Simulation summary

1. CrRh4 (I4/m, no. 87), +1% strain along [100], no Poisson relaxation: r²SCAN lowest ω_opt(Γ) (< 0 if imaginary) 159.4 cm⁻¹
2. AuTiZr (Imma, no. 74): r²SCAN ΔHf -0.35 eV per atom
3. HgPb2S3 (Cmcm, no. 63): PET-MAD-S 1.6 (machine-learned potential) (remark: without LO-TO splitting) highest phonon wavenumber at q = 0 (without LO–TO splitting) 265 cm⁻¹
4. MgPb3O4 (P-43m): GAM orientationally averaged effective hole mass (harmonic average) 1.112 m0
5. AuInPd2 (P4/mmm, no. 123): HSE06 atomic volume 16.8 Å3/atom
6. CoIn5Lu (P4/mmm, no. 123): r²SCAN+rVV10 ΔHf -0.27 eV per atom
7. NbO6ScSr2 (Fm-3m, no. 225): MACE-MPA-0 (machine-learned potential) polycrystalline longitudinal sound velocity 7.256 km s⁻¹, transverse acoustic velocity vT in polycrystalline form 4.174 km s⁻¹, elastic-constant Debye temperature TD 576.0 K
8. Al3CaIr2 (P4/mmm, no. 123): PBEsol bulk modulus B0 126 GPa
9. SrSi2-type barium disilicide, +1.5% strain along [001], no Poisson relaxation: r²SCAN elastic strain energy 1.652 meV atom⁻¹, σ_uniaxial (tensile > 0) 1.353 GPa
10. Cs3RbAu2P2 (Pm): LDA orientationally averaged effective hole mass (harmonic average) 0.882 m0
11. B2 W0.5Mo0.5: PBEsol ρ(300 K) 5.8 μΩ cm
12. ordered Ta0.5Nb0.5N (Pmc21, no. 26): PBEsol atomic volume 12.6 Å3/atom